DFT results

trigonal B1 Ga1 La1 Ni3 in P-31m, #162, neutral Ga-on-B antisite defect (GaB), 36-atom cell by PBEsol => density of states within about 0.4 eV of the Fermi level 0.645 states/eV per atom
tetragonal Ag1 La2 Rh4 Sb3 in P-4m2, #115, neutral La-on-Rh antisite defect (LaRh) (site 2 of 3), 30-atom cell by r2SCAN (remark: doubtful: the average over energy may be far from the value at the Fermi level itself, and can even change the other way) => density of states within about 0.4 eV of the Fermi level 0.518 states/eV per atom
Sc3GaO in Pmmm by LDA (VWN) => density of states within about 0.4 eV of the Fermi level 0.593 states/eV per atom
monoclinic Ni2 Si4 Zr3 in C2/m, #12, neutral Si vacancy (VSi) (4-fold site), 27-atom cell by HSE06 => density of states within about 0.4 eV of the Fermi level 0.337 states/eV per atom
monoclinic In6 Pd6 Sr1 in C2/m, #12, neutral In vacancy (VIn) (site 1 of 3), 26-atom cell by HSE06 => density of states within about 0.4 eV of the Fermi level 0.372 states/eV per atom
ScIrAu2 in P4/mmm, neutral Sc vacancy, 32-atom cell by HSE06 => density of states within about 0.4 eV of the Fermi level 0.275 states/eV per atom
monoclinic Al17 Ga1 Ir3 Rh15 in Cm, #8 by LDA => density of states within about 0.4 eV of the Fermi level 0.364 states/eV per atom
cubic As1 Bi3 Ga4 in P-43m, #215 by PBEsol => density of states within about 0.4 eV of the Fermi level 0.102 states/eV per atom
Ti3VWC5 in R3m by PBEsol => density of states within about 0.4 eV of the Fermi level 0.362 states/eV per atom
La8AgSn2 in C2/m by TM => density of states within about 0.4 eV of the Fermi level 1.219 states/eV per atom
tetragonal Ce1 Ga6 Ni1 in P4/mmm, #123 by PBEsol => density of states within about 0.4 eV of the Fermi level 1.419 states/eV per atom
RuPtAl4 in R-3m, Si substituting for Al (4-fold site), 1 in 16 by mBEEF => density of states within about 0.4 eV of the Fermi level 0.425 states/eV per atom
trigonal Al9 Co1 Mo1 Nb1 in P312, #149, Ga at the Al position (GaAl) (site 3 of 4), 1 in 27 by LDA => density of states within about 0.4 eV of the Fermi level 0.674 states/eV per atom
tetragonal Mn1 Pt12 Ti3 in P4/mmm, #123 by r2SCAN => density of states within about 0.4 eV of the Fermi level 0.465 states/eV per atom, spin polarisation near the Fermi level 8.50 %, largest spin moment on one atom 4.291 μB
rhombohedral Al7 Pd2 Y3 in R-3m, #166, Cd at the Pd position (CdPd), 1 in 8 by SG4 => density of states within about 0.4 eV of the Fermi level 0.470 states/eV per atom
Sr2AgCu3Sb4 in P-4m2, neutral Sb vacancy (site 1 of 3), 30-atom cell by HSE06 => density of states within about 0.4 eV of the Fermi level 0.249 states/eV per atom